First-principles data

formula & space group & case & functional & remark & result \\
\hline
intermetallic RuIr3 & Cmmm & - & DFT-LDA & - & DOS near E_F (about ±0.2 eV) 0.907 states/eV per atom; mean Fermi speed 6.490 10⁵ m/s \\
intermetallic Nb2RuNi & P4/mmm & cell parameters taken from W2RuNi & r2SCAN meta-GGA & - & DOS near E_F (about ±0.2 eV) 0.770 states/eV per atom; mean Fermi speed 5.733 10⁵ m/s; largest local magnetic moment (spin contribution) 0.000 μB \\
AcHgO6I & P312 & - & r2SCAN meta-GGA & without LO-TO splitting & ω_max(Γ) 708 1/cm \\
InAl3P3As & P3m1 & - & r2SCAN meta-GGA & - & ΔH_f -0.60 eV atom⁻¹ \\